Computed values

When O-deficient, Pr-doped monoclinic HfO2 (P21/c), 12.5% of cation sites holding Pr and 3.12% of O sites empty for charge neutrality (fully relaxed, single Hf28Pr4O62 SQS) is calculated with r²SCAN+rVV10 (remark: not checked against measurements), the tr(ε_∞)/3 is 4.51.

When an In atom (neighbours O at 2.10, 2.20, 2.23, 2.24 and 2.25 Å; H at 1.96 Å; nearest metal Zn at 3.08 Å; 1.96 Å from the defect) at an O vacancy holding one H (charge -1; as H on metal; the missing O was bonded to 3 In; nearest metals In at 1.5 Å, In at 2.2 Å, Ga at 2.5 Å, In at 2.7 Å and In at 3.5 Å) in amorphous mixed oxide of indium, gallium and zinc in the atomic proportions 3:1:2 is calculated with r²SCAN ΔSCF (remark: not checked against measurements; a learned potential made the glass; it may ionize in a larger cell; metals trap two of the electrons, and in HSE06 such forms are almost never as stable as charge +1; includes a lasting rearrangement of the glass; without the cell's charged background, about 0.2 eV higher per unit of positive charge), the In 3d chemical shift in binding energy, referenced to the average of all In sites in the defect-free film is -0.08 eV.

We ran HSE06 on wurtzite GaN with 16.7% La on the cation sublattice (fully relaxed, single Ga40La8N48 SQS) (remark: not checked against measurements) and found that its longitudinal bulk acoustic wave velocity along the c axis, open circuit is 6.89 km s⁻¹.

When HfCl4 adsorbed on HfO2 (amorphous, bare surface) (surface cell area 1.19 nm²) is calculated with r²SCAN+rVV10 (remark: one patch of a glass that a learned potential made; the adsorbed molecule has a nearly broken bond), the ΔE_ads for the molecularly adsorbed state (negative = stable) is -3.71 eV.

When the etch step CF4(g) → CF3 (on 1 O) + F (on 1 Ti) (CF4 breaking its C-F bond) on bare anatase TiO2(101) (1.16 nm² cell) is calculated with ωB97M-V//r²SCAN+rVV10 (remark: not checked against measurements), the adsorption energy of the unreacted molecule (negative = exothermic) is -0.30 eV and the reaction energy ΔE_r from the isolated reactants to the product is -1.35 eV.

When a free-standing (001) film of 6 cation layers cut from monoclinic (P21/c) Hf0.5Zr0.5O2 (Hf and Zr in alternate planes, with 1 × (O replaced by NH) on each face per 27 Å² cell) is calculated with one-shot HSE06 on r²SCAN+rVV10 orbitals and geometries (remark: this method missed its lab check; sensitive to the arrangement of H; the k-mesh can miss a band edge), the ionisation energy I from bulk E_v at the face with higher E_vac is 7.48 eV and the bulk-referenced ionization potential on the side with the lower vacuum level is 7.35 eV.

We ran r²SCAN+rVV10 on the reaction Si-O + HCl → Si-Cl + H-O of one molecule with one Si-O bond in amorphous silicon oxyfluoride (SiOF) whose F atomic fraction is 7% (represented by Si36F8O68) (at one 1.59 Å bond picked as typical, with the attacked Si bonded to 1 F and 3 O, and the leaving O to 2 Si at an angle of 153° to the bond) (remark: not checked against measurements; the glass is a bond-switching model) and found that its relative energy ΔE of the reactant complex (free gas + empty glass = 0) is -0.31 eV.

We ran PBE0-D3(BJ) on the gas-phase reaction Ti(NMe2)3(OEt) → Ti(NMe2)3 + OEt and found that its Ti-O bond distance to the departing ligand in the reactant complex is 1.810 Å, its total Wiberg-Mayer bond order to the leaving ligand is 0.90, its relaxed bond force constant k_relaxed for the bond that dissociates is 307 N/m, its net charge on the dissociating ligand in the undissociated reactant from Bader analysis is -0.63 e and its electronic dissociation energy to unrelaxed fragments is 471 kJ mol⁻¹.

We ran RPBE//r²SCAN+rVV10 on an inhibitor layer of 1-octanethiol (bound by OctSH → C8H17S* + ½ H2) on Mo (110), bare (surface cell area 1.54 nm²) (remark: r2SCAN+rVV10 missed its lab check on layers' densities and losses) and found that its stepwise reaction energy per added molecule for a coverage increase from 3.9 to 4.6 molecules/nm² is -0.88 eV, its stepwise reaction energy per added molecule for a coverage increase from 4.6 to 5.2 molecules/nm² is 0.83 eV, its stepwise reaction energy per added molecule for a coverage increase from 5.2 to 5.9 molecules/nm² is 0.66 eV and its stepwise reaction energy per added molecule for a coverage increase from 5.9 to 6.5 molecules/nm² is 6.30 eV.

We ran binary-encounter-Bethe (BEB) theory on Hartree-Fock orbitals with an ωB97M-V threshold on gaseous SbPhCl2 (name: dichloro(phenyl)antimony) (remark: not checked against measurements) and found that its peak electron-impact TICS is 22.2 Å² and its electron energy at the ionization cross section maximum is 70 eV.

When the gas-phase reaction AlF3 → AlF2 + F is calculated with a collision-limit estimate on r²SCAN-D4//PBE0-D3(BJ) (remark: not checked against measurements), the log10 k_∞ (s⁻¹), upper bound, 200 °C is -51.8, the log10 k_∞ (s⁻¹), upper bound, 300 °C is -39.7 and the log10 k_∞ (s⁻¹), upper bound, 400 °C is -31.2.

We ran HISS on Ga-site Pt (Pt_Ga) in beta-Ga2O3 (Ga site, CN = 6 (O), d_avg = 2.00 Å, M = 1 μB (q = 0), 0 μB (q = -1)) (remark: such values missed their lab check) and found that its Franck–Condon energy E_FC in final charge state 0, from the ground-state geometry of initial charge state -1 is 1.61 eV, its Huang–Rhys S of the final charge state 0 after a vertical transition at the geometry of charge state -1 is 35, its ħΩ (charge 0, 0/-1 configuration coordinate) is 42 meV, its Franck–Condon energy E_FC in final charge state -1, from the ground-state geometry of initial charge state 0 is 1.64 eV, its Huang–Rhys S of the final charge state -1 after a vertical transition at the geometry of charge state 0 is 43 and its ħΩ (charge -1, 0/-1 configuration coordinate) is 34 meV.

When Li on a lattice site (Li_C) in C [Fd-3m, cubic] is calculated with G0W0 from r²SCAN + r²SCAN relaxation energies (remark: an unsure finite-size correction; the host's gap may be too narrow; not converged with the cell's size; not checked against measurements), the E(2-/3-) - E_VBM is 4.73 eV.

When an In atom (bonded to 4 O and 1 H; to 5 O without the defect; 1.80 Å from the defect) at an O vacancy holding two H (charge +2; as one H on metal and a hydroxyl; the missing O was bonded to 1 In, 1 Ga and 2 Zn; nearest metals In at 1.8 Å, Zn at 2.0 Å, Zn at 2.2 Å, Ga at 2.4 Å and Zn at 3.6 Å) in amorphous In-Ga-Zn oxide (In:Ga:Zn = 2:1:1) is calculated with LAK on r²SCAN geometries (remark: such values missed their lab check, which had only other elements; a learned potential made the glass), the C_Q(¹¹⁵In) is 103 MHz.

We ran LAK on r²SCAN geometries on a Zn atom (neighbours O at 1.97, 1.99 and 2.02 Å; H at 1.63 Å; nearest metal Zn at 2.77 Å; 1.63 Å from the defect) at interstitial H (charge -1; as H on metal; nearest metals Zn at 1.6 Å, Zn at 1.7 Å, In at 2.3 Å, Ga at 3.3 Å and Zn at 3.5 Å) in underdense amorphous InGaZnO4 of density 5.53 g/cm³ (remark: such values missed their lab check; a learned potential made the glass; usually not the lowest form at this charge; the sign means little, as η is near 1) and found that its ⁶⁷Zn quadrupolar coupling constant C_Q is -11.3 MHz and its EFG asymmetry parameter η is 0.99.

When Rh self-diffusion along the coincidence interface of Rh(111) with N-terminated TiN(111) (matched at 16:13 surface cells, rotated by 13.9°, TiN strained by -0.4% and -0.4%) is calculated with RPBE (remark: the same calculation in r2SCAN missed its lab check; an idealized interface), the diffusion activation energy along [-101], including any defect formation is 1.53 eV, the diffusion activation energy along [1-21], including any defect formation is 1.53 eV and the change in diffusion activation energy from bulk to boundary (direction of lowest activation energy) is -1.91 eV.

We ran r²SCAN+rVV10//rev-vdW-DF2 on the loss of one H atom from adsorbed CH3CNHCH to the Ir(111) surface, leaving CH3CNCH* and H* (remark: the same calculation in rev-vdW-DF2 missed its lab check) and found that its activation energy (E_a) relative to the adsorbed reactant state is 1.98 eV.

When polar orthorhombic (Pca21) ZrO2 with Ce on 6.25% of the cation sites ((001) film at 0% biaxial strain, one quasi-random Zr30Ce2O64 cell, uniform polarization reversal with oxygen crossing the cation planes, through Pbcm) is calculated with PBEsol (remark: not checked against measurements), the ferroelectric switching energy barrier is 137.5 meV per formula unit, the reaction energy of polarization switching, E_final − E_initial, without dopant rearrangement is -0.1 meV per formula unit and the switched charge density along c divided by two (P_s) is 68.4 μC/cm².

When 6.25 cat% Al-doped polar orthorhombic HfO2 (Pca21) with charge-compensating vacancies on 1.56% of the oxygen sites and dopants sequentially filling neighboring cation layers perpendicular to the c axis (uniform P → −P switching, polar ↔ spacer layer conversion, unstressed Hf30Al2O63 cell) is calculated with LDA (remark: the same calculation in r2SCAN+rVV10 missed its lab check; another path to the same state is lower; real films switch at far lower fields), the homogeneous-switching coercive field from the path's steepest slope, forward is 18.9 MV/cm and the E_c,int from the path's maximum slope, backward direction is 14.7 MV/cm.

When Ru(0001) with adsorbed CH3CH2CH is calculated with RPBE//rev-vdW-DF2 (remark: the same calculation in rev-vdW-DF2 missed its lab check), the formation energy relative to CH4(g) and H2(g) is 2.51 eV.

We ran harmonic transition-state theory on optB88-vdW//rev-vdW-DF2 on AlI2(ads) → AlI(ads) + I(ads) on Al-terminated Al3Ta(110) (remark: the same calculation in rev-vdW-DF2 missed its lab check on barriers) and found that its log10 of the rate constant of the forward reaction in s⁻¹ at 200 °C is 8.9, its log10 of the rate constant of the forward reaction in s⁻¹ at 300 °C is 9.5 and its log10 of the rate constant of the forward reaction in s⁻¹ at 400 °C is 9.9.

We ran ωB97M-V//ωB97X-D3(BJ) on gaseous RuMe(CO)2⁺ (cation of: dicarbonyl(methyl)ruthenium) and found that its 2S+1 (ground state) is 1.

We ran RPBE//rev-vdW-DF2 on the Ti(CH3C(CH3)O) adspecies on (100)-oriented TiN ending in a mixed N/Ti layer (remark: the same calculation in rev-vdW-DF2 missed its lab check) and found that its formation energy w.r.t. Ti(s) + CH4(g) + H2O(g) + H2(g) is 3.77 eV.

When the reaction H(g) + Cl* → HCl(g) (abstraction by a radical) at a surface C atom at a step's edge on otherwise H-passivated 4H-SiC(0001) surface with bilayer-high steps (H on an adjacent C, 2.62 nm² surface cell) is calculated with r²SCAN+rVV10 (remark: not checked against measurements), the precursor-state adsorption energy before reaction (negative = bound) is -0.09 eV, the energy change on going from the separated reactants to the separated products is -1.45 eV, the product-complex energy relative to the separated reactants (products adsorbed, not yet desorbed) is -1.61 eV and the desorption energy of the gas-phase product is 0.16 eV.